Simulation summary

Formula; Symmetry; Case; Theory; Electron effective mass m* [mₑ]
rutile GeO2; P42/mnm; -; HSE06 with spin-orbit coupling where it matters; 0.28
Cd4OS3; I-42m, #121; -; HSE06 with spin-orbit coupling where it matters, over all directions; 0.17
TeO3; P6_322, #182; -; HSE06 with spin-orbit coupling where it matters, over all directions; 0.26
spinel Sn2GeN4; -; -; HSE06 with spin-orbit coupling where it matters, over all directions; 0.16
β-NaFeO2-type CdGeN2; -; carriers: electrons; HSE06 with spin-orbit coupling where it matters; 0.19
ordered Hg0.875Cd0.125Ga2O4; P-43m, #215; carriers: electrons; HSE06 with spin-orbit coupling where it matters, over all directions; 0.22
BiMgZnInO6; Pna2_1, #33; -; HSE06 with spin-orbit coupling where it matters, over all directions; 0.28